(101̄0) Sc₆CoAl₂ surface [P6̄2m], top layer Sc, then Al; DFT-r2SCAN; outer atoms move out from slab middle (Sc): -0.19 Å
CaF2 [Fm-3m], Na on Ca's site next to O on F's site; PBE0 (remark: the host may rearrange around O_F(+2)); binding energy (positive if they attract) (Na_Ca(0) + O_F(+2) → Na_Ca–O_F(+2)): 1.41 eV
(0001) La₅Sn₃ surface [P6₃/mcm], top layer 2 La, then La₃Sn₃ and, on the other side, top layer La₃Sn₃, then 2 La; DFT-r2SCAN; mean surface energy: 0.76 J/m²; mean tensile surface stress averaged over directions: 0.3 N/m
Cd₃Te₂Se [Cc], Se self-interstitial (Seᵢ); r2SCAN+rVV10 with HSE06 band edges; unpaired electrons (charge +2): 0.00; unpaired electrons (charge +1): 1; unpaired electrons (charge 0): 0.00
Al₃BC₃ [P6₃cm], C on the Al site (CAl), 4b site (1/3, 2/3, 0.03); r2SCAN with HSE06 band edges; transition level above valence band (+1/0): 1.70 eV; transition level below conduction band (+1/0): 0.87 eV
Mn3As [Cmcm], (110) surface, ending in Mn over As; DFT-r2SCAN; tensile surface stress averaged over directions: 0.9 N/m
beta-Ga2O3 [C2/m], S on O's site next to interstitial H; DFT-r2SCAN (remark: S_O–H_i(+5) may not be converged; the host may rearrange around S_O–H_i(+5)); metastable transition level above valence band (+5/+4): 0.45 eV
alpha-quartz silica, Zr-Al pair (ZrSi–AlSi); DFT-HSE06; binding energy (positive if they attract) (Al_Si(0) + Zr_Si(0) → Al_Si–Zr_Si(0)): 0.16 eV; binding energy (positive if they attract) (Al_Si(-1) + Zr_Si(0) → Al_Si–Zr_Si(-1)): -0.14 eV